Calculated properties

Within transition-state theory on HSE06-D3(BJ)//r2SCAN+rVV10, the reaction H* + H* → H2(g) (recombinative desorption) at the two atoms of one dimer (Ge-H and Ge-H) on otherwise adsorbate-free Si(001)-(2×1) (surface cell area 2.36 nm²) (remark: r2SCAN+rVV10 missed its lab check on barriers; a higher saddle may lie on the way; other bonds change too; the surface rearranged as it relaxed) is found to have a lg(k/s⁻¹) at 400 °C of -1.0, a lg(k/s⁻¹) at 600 °C of 2.4, a lg(k/s⁻¹) at 800 °C of 4.5 and a lg(k/s⁻¹) at 1000 °C of 6.0.